DFT results

At the optB88-vdW level, the Ca1 Ga3 Ir1(100) surface (I4mm) (film thickness 4.2 Å) shows a mean density of states in a window of roughly ±0.2 eV centred on E_F of 0.667 states/eV per atom.
At the HISS level, Co8 Mo1 (I4/mmm) shows a magnetic moment of 1.6 μB/atom.